DFT results

B2 SmTl, (111) face, top layer a half layer of Tl, then Sm | r²SCAN | average surface stress (f<sub>xx</sub> + f<sub>yy</sub>)/2 (positive in tension) 1.3 N/m
A15 Mo<sub>3</sub>Ga (#223), (100) face, top layer a half layer of Mo, then Mo<sub>2</sub>Ga | r²SCAN | average surface stress (f<sub>xx</sub> + f<sub>yy</sub>)/2 (positive in tension) 2.5 N/m
Bi<sub>4</sub>Sb<sub>2</sub>S<sub>9</sub> (#15), (11-1) face, top layer a half layer of Bi<sub>2</sub>S<sub>2</sub>, then S | r²SCAN+rVV10 | average surface stress (f<sub>xx</sub> + f<sub>yy</sub>)/2 (positive in tension) -0.1 N/m
Ca2YIrO6 (P21/c), (010) surface, ending in O over O | r²SCAN | average surface stress (f<sub>xx</sub> + f<sub>yy</sub>)/2 (positive in tension) -0.4 N/m
Na<sub>2</sub>PdCl<sub>4</sub> (sodium tetrachloropalladate) (#130), (101) face, top layer Cl, then Cl | r²SCAN | average surface stress (f<sub>xx</sub> + f<sub>yy</sub>)/2 (positive in tension) 0.1 N/m
Ca2Cu2Al3 (C2/m), (001) surface, ending in half a plane of Al over Cu | r²SCAN | average surface stress (f<sub>xx</sub> + f<sub>yy</sub>)/2 (positive in tension) 0.8 N/m
TiB (titanium monoboride) (#62), (001) face, top layer Ti, then B | r²SCAN | average surface stress (f<sub>xx</sub> + f<sub>yy</sub>)/2 (positive in tension) 1.7 N/m
CeGa<sub>2</sub> (#191), (10-11) face, top layer Ga, then Ce | r²SCAN | average surface stress (f<sub>xx</sub> + f<sub>yy</sub>)/2 (positive in tension) 0.8 N/m